First-principles data

A Ga atom (neighbours O at 1.85, 1.87 and 1.92 Å; H at 1.57 Å; nearest metal Zn at 3.04 Å; 1.57 Å from the defect) at an O vacancy holding two H (charge +2; as one H on metal and a hydroxyl; the missing O was bonded to 2 In and 1 Ga; nearest metals Ga at 1.8 Å, In at 2.4 Å, Zn at 2.9 Å, In at 3.0 Å and In at 3.7 Å) in amorphous InGaZnO₄ quenched at 270 K/ps was studied in HSE06 ΔSCF on r2SCAN geometries (remark: not checked against measurements; a learned potential made the glass; without the cell's charged background, about 0.2 eV higher per unit of positive charge), where its XPS chemical shift ΔEb of the Ga 2p level relative to its mean in the defect-free film equals 0.19 eV.